| formula | symmetry | theory | result |
|---|---|---|---|
| orthorhombic HoVO3 | Pnma | r²SCAN+U | phonon cut-off frequency ν_max 701 cm⁻¹; centroid of the phonon DOS 348 cm⁻¹; first-moment Debye temperature 668 K; widest phononic band gap 82 cm⁻¹; ZPVE 64.8 meV atom⁻¹; specific isochoric heat capacity c_v at T = 298 K 0.366 J/(g K) |
| rhombohedral SrMo6S8 | R-3 | r2SCAN | rms thermal displacement of Sr atoms parallel to c at 298 K 0.077 Å; rms displacement of Sr perpendicular to c at 298 K 0.157 Å; rms thermal displacement of Mo atoms parallel to c at 298 K 0.073 Å; rms displacement of Mo perpendicular to c at 298 K 0.087 Å; rms thermal displacement of S atoms parallel to c at 298 K 0.089 Å; rms displacement of S perpendicular to c at 298 K 0.106 Å |